crystal, symmetry, case, functional, remark, result
Cd3BeS4, I-42m, -, "derived from HSE06, and from the study of doping limits (r2SCAN+rVV10, against HSE06's band edges)", -, energy difference between the n-type and p-type doping limits 3.04 eV
Y2Pd3Ga4, "Cmce, No. 64", -, r2SCAN, -, magnetic moment per atom 0.0 μB per atom
Zr2GeTe, "P63/mmc, No. 194", -, r2SCAN+rVV10, -, bulk modulus B 106 GPa
CaV3O8, "C2/m, No. 12", -, HSE06, -, atomic volume 13 A^3/atom
Sc3CoGa3, "C2/m, No. 12", -, r2SCAN, -, atomic volume 18 A^3/atom
Cu15Al4Sn, "P4/m, No. 83", -, r2SCAN, -, shear modulus 49 GPa; elastic modulus 132 GPa
zinc-blende MgTe, -, -, r2SCAN+rVV10, -, magnetic moment per atom 0.0 μB per atom
Mg3MnO4, "I4/mmm, No. 139", -, "r2SCAN+U (on a learned potential's structures, which DFT didn't relax again where its forces were small, with any size correction from that potential's own relaxations)", -, migration energy E_m of H_i along the easiest route 0.432 eV
Cs2AgScCl6, Fm-3m, -, HSE06, -, "calculated smallest direct band-gap energy E_g,dir 4.92 eV; calculated fundamental gap including spin–orbit effects 4.86 eV"
(031)-oriented TbY2Pd surface, "Pnma, No. 62", -, r2SCAN, -, surface energy γ 1.1 J/m²
ordered Mg0.8Cd0.2Te, "P3m1, No. 156", Te-site P (P_Te), "r2SCAN+rVV10, against HSE06's band edges", -, acceptor energy level E_A measured from the top of the valence band 0.59 eV; ionisation energy of the defect's deepest level with respect to the closer band edge 0.59 eV
LaNb(PO4)2(SO4), "Cc, No. 9", (100) slab, r2SCAN+rVV10, may be polar, surface energy γ 0.8 J/m²
A15 Mo3Sn, Pm-3n, -, PBEsol, -, heat of formation 0.0 eV per atom
CaDy2Te4, "P2/m, No. 10", -, r2SCAN, -, bulk modulus B 35 GPa
Sr4Bi2O, "I4mm, No. 107", Sr-site Sc (Sc_Sr), "r2SCAN+rVV10, against HSE06's band edges", -, donor ionisation energy (E_C − E_D) 0.28 eV; ionisation energy of the defect's deepest level with respect to the closer band edge 0.28 eV
FeAs2, Pnnm, "(001) surface, no spin", r2SCAN, -, surface energy γ 1.6 J/m²
TaCoSi, "Pnma, No. 62", -, r2SCAN, −2.00 eV on another face, r2SCAN E_ad(OH) -1.374 eV
La8MgAl7O24, Pm-3m, "neutral O vacancy, O-rich", r2SCAN, -, defect formation enthalpy ΔH_f 0.3 eV
(0001)-oriented In2BiTe surface, "P-3m1, No. 164", -, RPBE, "on (0001), C nearest to In, O to In and Te", dissociative adsorption barrier of gas-phase CO2 (RPBE) 3.523 eV; CO2 dissociation TS energy (RPBE) 3.52 eV
Li3CrV2O6, "C2/m, No. 12", -, r2SCAN, -, atomic volume 9 A^3/atom
NiPd2Te2, Ibam, (010) surface, r2SCAN, -, E_ad of O using r²SCAN 2.482 eV; r2SCAN E_ad(OOH) 4.56 eV; ΔE(O*) − ΔE(OOH*) computed with r2SCAN -2.07 eV
ScZnAl2, "P4/mmm, No. 123", "neutral vacancy on the Sc sublattice (V_Sc), Sc-rich", r2SCAN, -, defect formation enthalpy ΔH_f 2.8 eV
Tb4ZnSe3, "I4/mmm, No. 139", -, r2SCAN, -, theoretical density 8.01 g cm⁻³; energy above the lowest-energy combination of other phases 9 meV/atom; DOS(E_F) 0.35 per eV per atom
Sc6Te3Se2, "C2/m, No. 12", -, r2SCAN, -, heat of formation -1.3 eV per atom